DFT results

formula & case & theory & remark & ΔEB(Ru 3d5/2) relative to the substrate line [eV] & initial-state Ru 3d5/2 chemical shift referenced to the substrate signal [eV] & Ru 3d5/2 XPS shift due to final-state effects, measured from the substrate's own peak [eV] \\
\hline
pristine RuAl (110) facet & Ru atom (bonded to 7 C, and to 2 Al of the surface) of intact adsorbed tricarbonyl(1,3-cyclohexadiene)ruthenium, surface coverage 1.00 nm⁻² & r2SCAN ΔSCF on r2SCAN+rVV10 geometries & its lab check passed, but had no case like this; less sure for a transition metal in a compound & 1.61 & 1.37 & 0.24 \\